{"compound": "Li5SbO5", "space_group": "C2/m", "system": "+3% uniaxial strain along [001]", "method": "PBE+D3", "remark": "doubtful", "hole mass (harmonic mean over directions) [m_e]": 2.114}
{"compound": "MgZnO2", "space_group": "Pm", "method": "AM05", "hole mass (harmonic mean over directions) [m_e]": 0.935}
{"compound": "Sc6InN7", "space_group": "#166", "method": "DFT (PBE)", "remark": "doubtful: the gap is so narrow that the bands may be inverted", "hole mass (harmonic mean over directions) [m_e]": 0.389}
{"compound": "Cd2SSe", "space_group": "P-4m2", "method": "AM05", "hole mass (harmonic mean over directions) [m_e]": 0.245, "shear modulus (Hill average) [GPa]": 16.76, "Young's modulus (Hill average) [GPa]": 46.02, "elastic constant C33 [GPa]": 71.72, "elastic constant C44 [GPa]": 25.17}
{"compound": "Zn3SSeTe", "space_group": "P3m1", "method": "DFT (PBE)", "hole mass (harmonic mean over directions) [m_e]": 0.209, "shear modulus (Hill average) [GPa]": 26.21, "Young's modulus (Hill average) [GPa]": 67.67, "elastic constant C11 [GPa]": 93.53, "elastic constant C12 [GPa]": 35.39}
{"compound": "CdAlGaS4", "space_group": "#82", "system": "ε_biax = -1% in the (110) plane", "method": "mBJ", "remark": "doubtful", "hole mass (harmonic mean over directions) [m_e]": 0.753}
{"compound": "lanthanum niobate", "space_group": "#65", "method": "RPBE", "hole mass (harmonic mean over directions) [m_e]": 1.354}
{"compound": "cadmium sulfide", "space_group": "#186", "system": "with the lattice vectors of CdSe", "method": "DFT (PBE)", "hole mass (harmonic mean over directions) [m_e]": 0.269, "experimental value": "unstrained CdS (P63mc): hole mass 0.8 m_e (density-of-states)"}